Benchmark for BaPdF4 (I4/mcm)

### Density
| source | value | notes |
|---|---|---|
| HSE | 5.05 g/cm³ | calculated |
| GGA-PBE | 4.888 g/cm³ | calculated |
| r2SCAN+rVV10 | 5.2 g/cm³ | calculated |
| r²SCAN | 5.11 g/cm³ | calculated |
| experiment | 5.17 g/cm³ | KBrF4 type, pycnometry |
| experiment | 5.16 g/cm³ | KBrF4 type, X-ray |

### Lattice constant a
| source | value | notes |
|---|---|---|
| GGA-PBE | 6.275 Å | calculated |
| experiment | 6.12 Å | KBrF4 type |

### Lattice constant c
| source | value | notes |
|---|---|---|
| GGA-PBE | 11.04 Å | calculated |
| experiment | 10.981 Å | KBrF4 type |